Computed values

RbS4Se in P-1, (11-2)-oriented surface
functional: r2SCAN+rVV10
surface energy: 0.26 J/m2

Ga4AsP3 in Amm2, (010) surface
functional: r2SCAN+rVV10
surface energy: 1.00 J/m2

Ca4FeO6 in R-3c, (10-11)-oriented surface
functional: DFT (r2SCAN)
surface energy: 0.96 J/m2

GeTe6Ti in C2/m
functional: hybrid DFT (HSE06)
calculated band gap: 0.56 eV